formula & symmetry & system & functional & electronic density of states near the Fermi level (within about 0.4 eV) [states/eV per atom] \\
\hline
ZnAgY₄ & P4/mmm, No. 123 & neutral V(Y) center (next to 4 Zn), 24-atom host supercell & LDA & 1.193 \\